Calculated properties

We ran r2SCAN on scheelite-type calcium selenate and found that its GH is 44.62 GPa, its E_Hill is 114.7 GPa, its elastic stiffness c11 is 162.0 GPa, its elastic stiffness c12 is 69.85 GPa, its elastic stiffness c13 is 54.86 GPa and its elastic stiffness c33 is 127.5 GPa.
We ran SevenNet-l3i5 (machine-learned potential) on orthorhombic VNbN2 in #44 and found that its GH is 106.6 GPa, its E_Hill is 282.7 GPa, its Poisson's ratio (Voigt–Reuss–Hill average) is 0.326, its longitudinal wave velocity of the polycrystalline aggregate is 7.617 km s⁻¹, its transverse elastic wave velocity in the polycrystal is 3.869 km s⁻¹ and its Debye temperature from elastic wave velocities is 598.8 K.
When monoclinic AsB3O6 in #5 is calculated with PET-OMAD-S (machine-learned potential), the GH is 36.10 GPa, the E_Hill is 89.10 GPa, the Poisson's ratio (Voigt–Reuss–Hill average) is 0.234, the longitudinal wave velocity of the polycrystalline aggregate is 5.816 km s⁻¹, the transverse elastic wave velocity in the polycrystal is 3.427 km s⁻¹ and the Debye temperature from elastic wave velocities is 508.6 K.
We ran PBEsol on trigonal Hf3SrBa2O9 in #164 and found that its GH is 103.1 GPa, its E_Hill is 257.2 GPa, its Poisson's ratio (Voigt–Reuss–Hill average) is 0.248, its longitudinal wave velocity of the polycrystalline aggregate is 6.151 km s⁻¹ and its transverse elastic wave velocity in the polycrystal is 3.562 km s⁻¹.
When tetragonal In2Mg2Br5Cl in #139 is calculated with GAM, the GH is 12.53 GPa, the E_Hill is 32.40 GPa, the maximum zone-centre vibrational frequency of the computational cell is 250.5 cm-1, the Poisson's ratio (Voigt–Reuss–Hill average) is 0.293, the longitudinal wave velocity of the polycrystalline aggregate is 3.341 km s⁻¹ and the transverse elastic wave velocity in the polycrystal is 1.809 km s⁻¹.
We ran PBEsol on cubic PdZrBa2O6 in #225 and found that its GH is 96.14 GPa, its E_Hill is 242.1 GPa, its elastic stiffness c11 is 330.1 GPa, its elastic stiffness c12 is 85.96 GPa and its elastic stiffness c44 is 81.89 GPa.
We ran MACE-MPA-0 (machine-learned potential) on orthorhombic In5Pd2Sr in #71 and found that its GH is 19.86 GPa, its E_Hill is 52.98 GPa, its Poisson's ratio (Voigt–Reuss–Hill average) is 0.334, its longitudinal wave velocity of the polycrystalline aggregate is 3.273 km s⁻¹, its transverse elastic wave velocity in the polycrystal is 1.634 km s⁻¹ and its Debye temperature from elastic wave velocities is 188.1 K.
We ran PET-OMAD-S (machine-learned potential) on tetragonal SnAuCa2 in #123 and found that its GH is 22.79 GPa, its E_Hill is 58.78 GPa, its elastic stiffness c11 is 63.94 GPa, its elastic stiffness c12 is 37.18 GPa, its elastic stiffness c13 is 35.98 GPa and its elastic stiffness c33 is 74.16 GPa.
When rhombohedral RhKSe2 in #166 is calculated with MACE-MPA-0 (machine-learned potential), the GH is 25.84 GPa, the E_Hill is 66.50 GPa, the elastic stiffness c11 is 103.8 GPa, the elastic stiffness c12 is 36.39 GPa, the elastic stiffness c13 is 31.33 GPa and the elastic stiffness c33 is 71.36 GPa.
We ran PET-OMAD-S+D3(BJ) (machine-learned potential) on monoclinic ZrMgLi2Se4 in #10 and found that its GH is 33.21 GPa, its E_Hill is 82.12 GPa, its Poisson's ratio (Voigt–Reuss–Hill average) is 0.236, its longitudinal wave velocity of the polycrystalline aggregate is 4.434 km s⁻¹, its transverse elastic wave velocity in the polycrystal is 2.606 km s⁻¹ and its Debye temperature from elastic wave velocities is 322.9 K.
When orthorhombic PdTa2 in #69 is calculated with PET-OMat-S (machine-learned potential), the GH is 60.26 GPa, the E_Hill is 163.3 GPa, the Poisson's ratio (Voigt–Reuss–Hill average) is 0.355, the longitudinal wave velocity of the polycrystalline aggregate is 4.202 km s⁻¹, the transverse elastic wave velocity in the polycrystal is 1.993 km s⁻¹ and the Debye temperature from elastic wave velocities is 259.2 K.
We ran PET-OMat-S (machine-learned potential) on monoclinic Sn2AgYS4 in #10 and found that its GH is 25.94 GPa, its E_Hill is 67.93 GPa, its Poisson's ratio (Voigt–Reuss–Hill average) is 0.309, its longitudinal wave velocity of the polycrystalline aggregate is 4.337 km s⁻¹, its transverse elastic wave velocity in the polycrystal is 2.279 km s⁻¹ and its Debye temperature from elastic wave velocities is 265.4 K.
When monoclinic InNa5O4 in #12 is calculated with MACE-MPA-0 (machine-learned potential), the GH is 22.72 GPa, the E_Hill is 58.16 GPa, the maximum zone-centre vibrational frequency of the computational cell is 480.1 cm-1, the Poisson's ratio (Voigt–Reuss–Hill average) is 0.280, the longitudinal wave velocity of the polycrystalline aggregate is 4.969 km s⁻¹ and the transverse elastic wave velocity in the polycrystal is 2.747 km s⁻¹.
When rhombohedral Zn2NiSr in #160 is calculated with PET-OMat-S (machine-learned potential), the GH is 20.12 GPa, the E_Hill is 52.90 GPa, the elastic stiffness c11 is 109.6 GPa, the elastic stiffness c12 is 53.12 GPa, the elastic stiffness c13 is 14.15 GPa and the elastic stiffness c33 is 70.23 GPa.
When orthorhombic Ti2HfO in #65 is calculated with MACE-MPA-0 (machine-learned potential), the GH is 82.57 GPa, the E_Hill is 214.0 GPa, the Poisson's ratio (Voigt–Reuss–Hill average) is 0.296, the longitudinal wave velocity of the polycrystalline aggregate is 5.879 km s⁻¹, the transverse elastic wave velocity in the polycrystal is 3.167 km s⁻¹ and the Debye temperature from elastic wave velocities is 430.3 K.
When rhombohedral Sn5SSe3Te in #160 is calculated with SevenNet-l3i5 (machine-learned potential), the GH is 14.22 GPa, the E_Hill is 37.59 GPa, the elastic stiffness c11 is 67.26 GPa, the elastic stiffness c12 is 25.83 GPa, the elastic stiffness c13 is 27.45 GPa and the elastic stiffness c33 is 35.95 GPa.
We ran PET-MAD-S 1.6 (machine-learned potential) on monoclinic Sn4Ca4Sr3Ba in #6 and found that its GH is 18.51 GPa, its E_Hill is 46.15 GPa, its maximum zone-centre vibrational frequency of the computational cell is 185.8 cm-1, its formation energy referenced to the Pnma phases of BaCaSn and SrCaSn is 2.573 meV atom⁻¹, its Poisson's ratio (Voigt–Reuss–Hill average) is 0.246 and its longitudinal wave velocity of the polycrystalline aggregate is 3.708 km s⁻¹.
When orthorhombic Rh2Pd in #71 is calculated with MACE-MPA-0 (machine-learned potential), the GH is 97.76 GPa, the E_Hill is 254.9 GPa, the Poisson's ratio (Voigt–Reuss–Hill average) is 0.304, the longitudinal wave velocity of the polycrystalline aggregate is 5.397 km s⁻¹, the transverse elastic wave velocity in the polycrystal is 2.866 km s⁻¹ and the Debye temperature from elastic wave velocities is 390.8 K.
When orthorhombic ZnHg3SeSTe2 in #38 is calculated with PBEsol, the GH is 15.45 GPa, the E_Hill is 42.02 GPa, the maximum zone-centre vibrational frequency of the computational cell is 236.9 cm-1, the formation energy referenced to the Amm2 phases of Hg3ZnSe2Te2 and Hg3ZnS2Te2 is -3.186 meV atom⁻¹, the Poisson's ratio (Voigt–Reuss–Hill average) is 0.360 and the longitudinal wave velocity of the polycrystalline aggregate is 3.087 km s⁻¹.
When orthorhombic Mo5Ti3 in #65 is calculated with EAM (force field), the GH is 93.35 GPa, the E_Hill is 241.2 GPa, the Poisson's ratio (Voigt–Reuss–Hill average) is 0.292, the longitudinal wave velocity of the polycrystalline aggregate is 6.303 km s⁻¹, the transverse elastic wave velocity in the polycrystal is 3.418 km s⁻¹ and the Debye temperature from elastic wave velocities is 448.8 K.
We ran PBEsol on cubic InB3N4 in #215 and found that its GH is 151.0 GPa, its E_Hill is 383.5 GPa, its elastic stiffness c11 is 456.5 GPa, its elastic stiffness c12 is 188.0 GPa and its elastic stiffness c44 is 163.3 GPa.
When rhombohedral LuCsSeTe in #160 is calculated with PET-OMat-S (machine-learned potential), the GH is 18.82 GPa, the E_Hill is 46.93 GPa, the elastic stiffness c11 is 56.17 GPa, the elastic stiffness c12 is 16.07 GPa, the elastic stiffness c13 is 18.27 GPa and the elastic stiffness c33 is 61.11 GPa.
When orthorhombic Ru5Nb in #65 is calculated with MACE-MPA-0 (machine-learned potential), the GH is 133.1 GPa, the E_Hill is 342.9 GPa, the Poisson's ratio (Voigt–Reuss–Hill average) is 0.288, the longitudinal wave velocity of the polycrystalline aggregate is 6.313 km s⁻¹, the transverse elastic wave velocity in the polycrystal is 3.446 km s⁻¹ and the Debye temperature from elastic wave velocities is 466.3 K.
When cubic SnZnZr6 in #200 is calculated with PET-OMat-S (machine-learned potential), the GH is 47.10 GPa, the E_Hill is 121.0 GPa, the elastic stiffness c11 is 191.3 GPa, the elastic stiffness c12 is 44.61 GPa, the elastic stiffness c44 is 34.74 GPa and the Poisson's ratio (Voigt–Reuss–Hill average) is 0.284.